Simulation summary

1. La5PSe4 [I4/mmm], (100) surface, 8.5 Å film: r²SCAN+rVV10 E_surf 1.19 J/m^2
2. HfZrTaNbSn2 [C2]: DFT-PBEsol transverse sound velocity v_t of the polycrystalline aggregate 1.985 km s⁻¹, Debye temperature derived from elastic moduli 243.2 K
3. Ag2CrO2 [#164], (10-10) surface, 7.6 Å slab: MS-B86bl workfunction 4.41 eV
4. CrFe2Pd8 [#12], (100) surface, 13.2 Å slab: HISS (remark: not the ground state) calculated energy gap 0.00 eV
5. NbNiGe [Pnma], (010) surface, 7.5 Å film: r²SCAN+rVV10 workfunction 4.65 eV
6. TiWMoAl [#216]: DFT-PBEsol elastic stiffness c44 98.84 GPa, ν (Hill average) 0.401
7. YNi2Al3 [#191], Ga_Al (site 1 of 2), site fraction 1/18: DFT-r2SCAN substitution energy E_sub 0.14 eV
8. Zr3Ta2Ti3Si8 [Pm], neutral Ti vacancy (site 1 of 3), 32-atom cell: DFT-PBEsol near-Fermi-level density of states (DOS, window half-width ≈ 0.4 eV) 0.419 states/eV per atom
9. pseudobrookite MgTi2O5, Cu_Ti, dopant: Cu, 12.5%: DFT-PBEsol total spin moment m_s of the cell 1 μB, highest spin moment of any atom 0.405 μB
10. KCu2BiCl6 [R-3], neutral Bi vacancy, 40-atom cell: DFT-r2SCAN calculated largest gap near E_F 2.224 eV, calculated gap between the highest occupied and lowest unoccupied levels 0.049 eV
11. Ba3Nb2TiO9 [#164], Ti_Nb⁰, 30-site supercell, all Δμ = 0 relative to the elemental phases: SevenNet-0 (machine-learned potential) formation enthalpy -1.64 eV
12. Ba4Si2SeS7 [P1]: MACE-MPA-0 (machine-learned potential) transverse sound velocity v_t of the polycrystalline aggregate 1.929 km s⁻¹, Debye temperature derived from elastic moduli 209.8 K